Calculated properties

low quartz (SiO$_{2}$), complex of a C dopant on an O site and an interstitial F atom, charge 0, spin 1/2, about C1 symmetry, nucleus: O with 2 Si at 1.61 to 1.62 Å, 3.47 Å from the atom with the most spin; HSE06 hybrid DFT; isotropic ¹⁷O hyperfine constant A$_{iso}$ -1.99 MHz; axial component of the ¹⁷O hyperfine tensor, (A∥ − A$_{iso}$)/2 -0.56 MHz; ¹⁷O C$_{Q}$ -5.44 MHz; EFG asymmetry (V$_{xx}$ − V$_{yy}$)/V$_{zz}$ 0.22; Voronoi spin population of the atom 0.006 electrons; PAW-sphere p spin population of the atom 0.002 electrons
monoclinic HfO2 in P21/c, N on O's site next to Si on Hf's site, charge +2, spin 1/2, on the O site with 3 Hf at a mean 2.08 Å, about C1 symmetry, nucleus: O with 3 Hf at 2.04 to 2.13 Å, 2.66 Å from the atom with the most spin; r2SCAN on HSE06 geometries (remark: in a test radical the isotropic part was over 25% off the all-electron value); isotropic ¹⁷O hyperfine constant A$_{iso}$ -3.68 MHz; axial component of the ¹⁷O hyperfine tensor, (A∥ − A$_{iso}$)/2 -2.21 MHz